DFT results

Zr₄VFe₅ (space group No. 123) by r2SCAN -> DOS(E_F) 0.57 per eV per atom
La₄NiAl (space group No. 11) by r2SCAN -> DOS(E_F) 0.95 per eV per atom
Ti₂PdAu₂ (space group No. 12) by r2SCAN -> DOS(E_F) 0.50 per eV per atom
Th₂Rh₆B (space group No. 225) by r2SCAN -> DOS(E_F) 0.74 per eV per atom
Mg₁₄ZrMn (space group No. 38) by r2SCAN -> DOS(E_F) 0.40 per eV per atom
Hf₃N (space group No. 167) by r2SCAN -> DOS(E_F) 0.66 per eV per atom
Au₆Sn₂Sb (space group No. 12) by r2SCAN -> DOS(E_F) 0.33 per eV per atom
LaPd₂BiAs (space group No. 129) by r2SCAN -> DOS(E_F) 0.33 per eV per atom